Simulation summary

compound & case & method & remark & result \\
\hline
AlP (F-43m) with Mg on 6.25% of the Al sites (1.5×10²¹ cm⁻³) & periodic array of neutral dopants, at the undoped r2SCAN lattice, no spin-orbit coupling & LAK on r2SCAN geometries & the same calculation in HSE06 missed its lab check & computed change in the band gap (undoped host with as many holes in jellium) 0.050 eV; optical effective mass (undoped host with as many holes in jellium) 0.698 m_e; unscreened plasma energy (undoped host with as many holes in jellium) 1.73 eV \\
cubic BN (F-43m) with Si/(Si+B) = 6.25% (5.3×10²¹ cm⁻³) & periodic dopants in the neutral charge state, lattice vectors of the r2SCAN-relaxed undoped host, spin-orbit effects omitted & HSE06 on r2SCAN geometries & this method missed its lab check & computed change in the band gap (undoped host with as many electrons in jellium) -0.188 eV; optical effective mass (undoped host with as many electrons in jellium) 0.452 m_e; unscreened plasma energy (undoped host with as many electrons in jellium) 4.03 eV \\
P-substituted SnO2 (P42/mnm, 2.08% of the Sn sublattice, dopant concentration 5.7×10²⁰ cm⁻³) & periodic dopants in the neutral charge state, lattice vectors of the r2SCAN-relaxed undoped host, spin-orbit effects omitted & TASK on r2SCAN geometries & the same calculation in HSE06 missed its lab check & computed change in the band gap (undoped host with as many electrons in jellium) -0.010 eV; rise of the absorption edge (undoped host with as many electrons in jellium) 0.949 eV; optical effective mass (undoped host with as many electrons in jellium) 0.357 m_e; unscreened plasma energy (undoped host with as many electrons in jellium) 1.49 eV \\
Zn2SnO4 (P4122) with W on 6.25% of the Zn sites (1.5×10²¹ cm⁻³) & periodic array of neutral dopants, site beside 6 O, at the undoped r2SCAN lattice, site symmetry 2, no spin-orbit coupling & DFT (r2SCAN) & the same calculation in HSE06 missed its lab check & computed change in the band gap (undoped host with as many electrons in jellium) -0.021 eV; rise of the absorption edge (undoped host with as many electrons in jellium) 1.362 eV; optical effective mass (undoped host with as many electrons in jellium) 0.469 m_e; unscreened plasma energy (undoped host with as many electrons in jellium) 2.13 eV \\
Zn2SnO4 (P4122) with Si on 6.25% of the Zn sites (1.5×10²¹ cm⁻³) & periodic array of neutral dopants, site beside 4 O, at the undoped r2SCAN lattice, site symmetry 2, no spin-orbit coupling & DFT (r2SCAN) & the same calculation in HSE06 missed its lab check; another form is close in energy, and other methods may prefer it & computed change in the band gap (undoped host with as many electrons in jellium) -0.042 eV; rise of the absorption edge (undoped host with as many electrons in jellium) 1.892 eV; optical effective mass (undoped host with as many electrons in jellium) 0.586 m_e; unscreened plasma energy (undoped host with as many electrons in jellium) 2.70 eV \\
cubic BN (F-43m) with Be/(Be+B) = 1.56% (1.3×10²¹ cm⁻³) & periodic dopants in the neutral charge state, lattice vectors of the r2SCAN-relaxed undoped host, spin-orbit effects omitted & DFT (r2SCAN) & the same calculation in HSE06 missed its lab check & computed change in the band gap (undoped host with as many holes in jellium) 0.027 eV; optical effective mass (undoped host with as many holes in jellium) 0.704 m_e; unscreened plasma energy (undoped host with as many holes in jellium) 1.61 eV \\
InGaZnO4 (R3m) with Si on 4% of the Ga sites (4.9×10²⁰ cm⁻³) & crystal with Ga and Zn in separate layers, periodic array of neutral dopants, at the undoped r2SCAN lattice, no spin-orbit coupling & TASK on r2SCAN geometries & the same calculation in HSE06 missed its lab check & computed change in the band gap (undoped host with as many electrons in jellium) -0.011 eV; rise of the absorption edge (undoped host with as many electrons in jellium) 0.714 eV; optical effective mass (undoped host with as many electrons in jellium) 0.367 m_e; unscreened plasma energy (undoped host with as many electrons in jellium) 1.36 eV \\
Te-doped InN (P63mc, 2.78% of N sites substituted, 8.9×10²⁰ cm⁻³) & periodic dopants in the neutral charge state, lattice vectors of the r2SCAN-relaxed undoped host, spin-orbit effects omitted & HSE06 on r2SCAN geometries & this method missed its lab check & computed change in the band gap (undoped host with as many electrons in jellium) -0.088 eV; rise of the absorption edge (undoped host with as many electrons in jellium) 1.678 eV; optical effective mass (undoped host with as many electrons in jellium) 0.381 m_e; unscreened plasma energy (undoped host with as many electrons in jellium) 1.80 eV \\